{"formula": "the reaction CH2C(O)CHC(C)O* → CH2C(CH)O* + CCO* on Ru(0001)", "xc": "harmonic transition-state theory on r2SCAN+rVV10//rev-vdW-DF2", "remark": "the same calculation in rev-vdW-DF2 missed its lab check on barriers", "log10(k1/s⁻¹), forward step, T = 200 °C": 3.6, "log10(k1/s⁻¹), forward step, T = 300 °C": 5.5, "log10(k1/s⁻¹), forward step, T = 400 °C": 6.9, "log10 kb (s⁻¹ per site, unit coverages) at 300 °C": 4.8}
{"formula": "reaction TaCp(CO)2* → Ta(CO)2* + (Cp)* on Al-terminated Al3Ta(110)", "xc": "harmonic transition-state theory on r2SCAN+rVV10//rev-vdW-DF2", "remark": "the same calculation in rev-vdW-DF2 missed its lab check on barriers; a much lower path may exist; DFT didn't follow the whole path", "log10(k1/s⁻¹), forward step, T = 200 °C": -8.0, "log10(k1/s⁻¹), forward step, T = 300 °C": -4.0, "log10(k1/s⁻¹), forward step, T = 400 °C": -1.2, "log10 kb (s⁻¹ per site, unit coverages) at 300 °C": 6.4}
{"formula": "reaction CO2* → CO* + O* on Al/Ni-terminated NiAl(110) precovered with 4.3 CO per nm²", "case": "periodic surface cell of 0.94 square nanometres", "xc": "harmonic transition-state theory on RPBE//rev-vdW-DF2", "remark": "the saddle is mainly another motion than the bond's breaking; the reactant is unbound in this method, so this means little", "log10(k1/s⁻¹), forward step, T = 200 °C": 8.8, "log10(k1/s⁻¹), forward step, T = 300 °C": 9.5, "log10(k1/s⁻¹), forward step, T = 400 °C": 10.0}
{"formula": "the reaction ScHI2* → ScI2* + H* on Al/Sc-terminated Al3Sc(111)", "xc": "harmonic transition-state theory on r2SCAN+rVV10//rev-vdW-DF2", "remark": "the same calculation in rev-vdW-DF2 missed its lab check on barriers", "log10(k1/s⁻¹), forward step, T = 200 °C": 11.3, "log10(k1/s⁻¹), forward step, T = 300 °C": 11.6, "log10(k1/s⁻¹), forward step, T = 400 °C": 11.8, "log10 kb (s⁻¹ per site, unit coverages) at 300 °C": 10.8}
{"formula": "the reaction Si(CH3)2(N(CH3)2)* → N(CH3)2* + Si(CH3)2* on Mo(110)", "xc": "harmonic transition-state theory on r2SCAN+rVV10//rev-vdW-DF2", "remark": "the same calculation in rev-vdW-DF2 missed its lab check on barriers", "log10(k1/s⁻¹), forward step, T = 200 °C": 6.1, "log10(k1/s⁻¹), forward step, T = 300 °C": 7.5, "log10(k1/s⁻¹), forward step, T = 400 °C": 8.4, "log10 kb (s⁻¹ per site, unit coverages) at 300 °C": 4.9}
{"formula": "reaction Cu(hfac)2* → Cu(CF3C(O)CC(CF3)O)(hfac)* + H* on Cu(111)", "case": "hfac: hexafluoroacetylacetonate", "xc": "harmonic transition-state theory on RPBE//rev-vdW-DF2", "remark": "the barrier may be too low, as DFT didn't follow the whole path; the reactant is unbound in this method, so this means little", "log10(k1/s⁻¹), forward step, T = 200 °C": -2.8, "log10(k1/s⁻¹), forward step, T = 300 °C": -0.1, "log10(k1/s⁻¹), forward step, T = 400 °C": 1.8}
{"formula": "the reaction C2H5* → CH3* + CH2* on Si-terminated PtSi(011) (axes b < a < c)", "xc": "harmonic transition-state theory on RPBE//rev-vdW-DF2", "log10(k1/s⁻¹), forward step, T = 200 °C": -14.4, "log10(k1/s⁻¹), forward step, T = 300 °C": -9.7, "log10(k1/s⁻¹), forward step, T = 400 °C": -6.3, "log10 kb (s⁻¹ per site, unit coverages) at 300 °C": -6.9}
{"formula": "CH₃CNC(ads) → CH₂CNC(ads) + H(ads) on the Rh(111) surface", "xc": "harmonic transition-state theory on RPBE//rev-vdW-DF2", "log10(k1/s⁻¹), forward step, T = 200 °C": 3.5, "log10(k1/s⁻¹), forward step, T = 300 °C": 5.0, "log10(k1/s⁻¹), forward step, T = 400 °C": 6.0, "log10 kb (s⁻¹ per site, unit coverages) at 300 °C": 7.9}
{"formula": "dissociation of adsorbed CH₃N(C)CH₂CH into adsorbed CH₃N(C)CH₂C and H on the Al/Co-terminated CoAl(110) surface", "xc": "harmonic transition-state theory on RPBE//rev-vdW-DF2", "remark": "the program warned about an electronic state", "log10(k1/s⁻¹), forward step, T = 200 °C": 12.5, "log10(k1/s⁻¹), forward step, T = 300 °C": 12.6, "log10(k1/s⁻¹), forward step, T = 400 °C": 12.7, "log10 kb (s⁻¹ per site, unit coverages) at 300 °C": 6.3}
{"formula": "elementary step TiI₄(ads) + Al(ads) → TiI₃(ads) + AlI(ads) on the Al-terminated (110) surface of Al₃Ti", "xc": "harmonic transition-state theory on optB88-vdW//rev-vdW-DF2", "remark": "the same calculation in rev-vdW-DF2 missed its lab check on barriers", "log10 k_fwd (s⁻¹ per site, unit coverages) at 200 °C": 9.9, "log10 k_fwd (s⁻¹ per site, unit coverages) at 300 °C": 10.4, "log10 k_fwd (s⁻¹ per site, unit coverages) at 400 °C": 10.8, "log10 kb (s⁻¹ per site, unit coverages) at 300 °C": 7.9}
{"formula": "dissociation step *CNC → *CN + *C on the (0001) facet of Co", "xc": "harmonic transition-state theory on rev-vdW-DF2", "remark": "this method missed its lab check on barriers", "log10(k1/s⁻¹), forward step, T = 200 °C": 8.4, "log10(k1/s⁻¹), forward step, T = 300 °C": 9.4, "log10(k1/s⁻¹), forward step, T = 400 °C": 10.0, "log10 kb (s⁻¹ per site, unit coverages) at 300 °C": 3.3}
{"formula": "reaction Ru(acac)(CO)2* → Ru(CO)2* + acac* on Al-terminated RuAl(100)", "case": "acac: acetylacetonate", "xc": "harmonic transition-state theory on optB88-vdW//rev-vdW-DF2", "remark": "the same calculation in rev-vdW-DF2 missed its lab check on barriers; an earlier saddle may be higher", "log10(k1/s⁻¹), forward step, T = 200 °C": 11.3, "log10(k1/s⁻¹), forward step, T = 300 °C": 11.7, "log10(k1/s⁻¹), forward step, T = 400 °C": 12.1, "log10 kb (s⁻¹ per site, unit coverages) at 300 °C": 9.0}
{"formula": "SiCl₂F_ad → SiCl₂_ad + F_ad on IrSi (011) (Si-terminated, axes b < a < c)", "xc": "harmonic transition-state theory on r2SCAN+rVV10//rev-vdW-DF2", "remark": "the same calculation in rev-vdW-DF2 missed its lab check on barriers", "log10(k1/s⁻¹), forward step, T = 200 °C": 9.0, "log10(k1/s⁻¹), forward step, T = 300 °C": 9.6, "log10(k1/s⁻¹), forward step, T = 400 °C": 10.0, "log10 kb (s⁻¹ per site, unit coverages) at 300 °C": 4.5}
{"formula": "elementary step SiHOCH₃(ad) → CH₃O(ad) + SiH(ad) on HfSi(210) terminated by Si atoms (axis order b < c < a)", "xc": "harmonic transition-state theory on rev-vdW-DF2", "remark": "this method missed its lab check on barriers", "log10(k1/s⁻¹), forward step, T = 200 °C": 9.2, "log10(k1/s⁻¹), forward step, T = 300 °C": 9.9, "log10(k1/s⁻¹), forward step, T = 400 °C": 10.5, "log10 kb (s⁻¹ per site, unit coverages) at 300 °C": 9.7}
{"formula": "NHN(ads) → NH(ads) + N(ads) on the Ir(111) surface", "xc": "harmonic transition-state theory on RPBE//rev-vdW-DF2", "log10(k1/s⁻¹), forward step, T = 200 °C": -0.8, "log10(k1/s⁻¹), forward step, T = 300 °C": 1.7, "log10(k1/s⁻¹), forward step, T = 400 °C": 3.4, "log10 kb (s⁻¹ per site, unit coverages) at 300 °C": -7.2}
{"formula": "the reaction CHCHCCHCH* + O* → CHCHCCHC* + OH* on Ni(111)", "xc": "harmonic transition-state theory on rev-vdW-DF2", "remark": "this method missed its lab check on barriers", "log10 k_fwd (s⁻¹ per site, unit coverages) at 200 °C": -1.5, "log10 k_fwd (s⁻¹ per site, unit coverages) at 300 °C": 1.1, "log10 k_fwd (s⁻¹ per site, unit coverages) at 400 °C": 3.0, "log10 kb (s⁻¹ per site, unit coverages) at 300 °C": 3.8}